Rb3NbS4 [Pnma]; r²SCAN with spin–orbit coupling; hole-band spin splitting: 0.00 meV; linear-in-k valence-band spin-splitting parameter: 0.00 eV Å; SOC-induced conduction-band spin splitting: 0.00 meV; coefficient α of the linear-in-k spin splitting in the conduction band: 0.00 eV Å
ZrMoO4 [I4_1/amd]; r²SCAN+U; electron occupation of the 4d subshell per zirconium atom: 1.6; normalized first moment of the occupied Zr 4d projected density of states about the VBM: -4.33 eV; electron occupation of the 4d subshell per molybdenum atom: 3.7; normalized first moment of the occupied Mo 4d projected density of states about the VBM: -3.29 eV; electron occupation of the 2p subshell per oxygen atom: 4.9; normalized first moment of the occupied O 2p projected density of states about the VBM: -3.40 eV
ScMgPd4Sn2 [R-3m]; r2SCAN meta-GGA; imaginary dielectric function ε2 (interband only) at 0.5 eV: 42; imaginary dielectric function ε2 (interband only) at 0.75 eV: 21; imaginary dielectric function ε2 (interband only) at 1 eV: 14; imaginary dielectric function ε2 (interband only) at 1.25 eV: 11; imaginary dielectric function ε2 (interband only) at 1.5 eV: 9.4; imaginary dielectric function ε2 (interband only) at 2 eV: 12
SnBiP [C2/m]; r²SCAN+rVV10; imaginary dielectric function ε2 (interband only) at 3 eV: 11; imaginary dielectric function ε2 (interband only) at 5 eV: 6.6
LaPd2PtP [P4/nmm]; r2SCAN meta-GGA; dip position in the reflection spectrum: 590 nm; R at the reflectance dip: 43 %
L10 CoPd; r2SCAN meta-GGA; magnetic moment per atom: 1.19 Bohr magnetons per atom; vs experiment: CoPd (Fm-3m): saturation moment per atom = 1.16 μB (extrapolated to 0 K and infinite field, magnetic induction)
RuAl5 [I4/mcm]; r2SCAN meta-GGA; absorption cross section per unit volume of a small sphere in water from 400 to 700 nm: 11 μm²/μm³; absorption cross section per unit volume of a small sphere in water from 700 to 1350 nm: 6.0 μm²/μm³
YAs3O9 [Cc]; r²SCAN shifted to the HSE06 gap; direct absorption edge (α = 1 μm⁻¹): 5.88 eV; calculated absorption edge offset above Eg: 0.42 eV; direct absorption edge (α = 10 μm⁻¹): 6.38 eV; direct contribution to the absorption coefficient at 589 nm: 0.00 per μm; limiting efficiency of a 0.5-micrometre-thick solar cell based on the direct absorption spectrum: 0.0 %
Li2NiP2 [P4/mbm]; r2SCAN meta-GGA; avg. Bader charge (Li): 0.87 e; avg. Bader charge (Ni): -0.05 e; avg. Bader charge (P): -0.85 e
NiPtCu [Imm2]; r2SCAN meta-GGA; mean imaginary dielectric constant ε₂ due to interband transitions at wavelengths of 800 to 2500 nm: 46
Rb3LaNp2Te6 [C2/m]; r²SCAN+rVV10; effective mass of electrons: 0.56 mₑ
CrNiRh6 [P4/mmm]; r2SCAN meta-GGA; real part of the dielectric constant at a wavelength of 633 nm: -27; imaginary dielectric function ε2(633 nm): 34
V4Mo2O13 [P1]; r²SCAN+U; effective mass of electrons: 5.40 mₑ
MgGa2Ge2 [P-3m1]; r2SCAN meta-GGA; imaginary dielectric function ε2 (interband only) at 3 eV: 26; imaginary dielectric function ε2 (interband only) at 5 eV: 7.1
V5Te8 [C2/m]; r²SCAN+rVV10; C46: -7.4 GPa
La2Mg4RhCu [Amm2]; r2SCAN meta-GGA; electronic DOS at the Fermi energy: 0.51 per eV per atom